Simulation summary

Al₂.₅Bi₁.₅C₃ (R3̄m), random mixed crystal by DFT (r2SCAN) (remark: The cell didn't keep the structure that is given, since its atoms moved up to 2.0 Å from their sites and it was strained by 6%, so its values are those of a distorted form) => formation energy from the elements 0.56 eV/atom